DFT results

r²SCAN gives Bi diffusing by the vacancy mechanism in Nb (Im-3m) (on Nb's site, paired with a vacancy of Nb) a Bader charge on Bi at the saddle point of -0.89 e, a Bi magnetic moment at the saddle point of 0 μB, a relaxation volume at the saddle point of -2.0 Å^3 and a nearest bismuth-niobium distance at the transition state of 2.94 Å. r2SCAN with a full core hole predicts that an O atom (of a hydroxyl; neighbours In at 2.15 Å (which has 6 O), In at 2.25 Å (6 O), In at 2.27 Å (6 O); H at 0.992 Å; 0.99 Å from the defect) at interstitial H (charge +1; as a hydroxyl; nearest metals In at 2.6 Å, In at 2.6 Å, In at 2.6 Å, In at 2.7 Å and In at 2.8 Å) in amorphous In2O3 (remark: such values missed their lab check; a learned potential made the glass) has a ΔE_onset (O K-edge XAS, relative to the same atom without the defect) of 2.17 eV and a ΔE_centroid (O K-edge XAS, relative to the same atom without the defect) of 1.20 eV.